Crystal & Symmetry & experimental value & Method & Result \\
\hline
Au2NiAg3In2 & C222 & - & vdW-DF-cx & formation energy -0.03 eV/atom \\
Cd2Y & Fd-3m & - & HSE06 & near-Fermi-level density of states (DOS, window half-width ≈ 0.2 eV) 0.616 states/eV per atom \\
Ga5PSb4 & I-4 & - & LMBJ & conduction-band effective mass 0.07 mₑ \\
AlN & F-43m & band gap = 5.34 eV (zincblende) & HSE06 & calculated energy gap 4.58 eV \\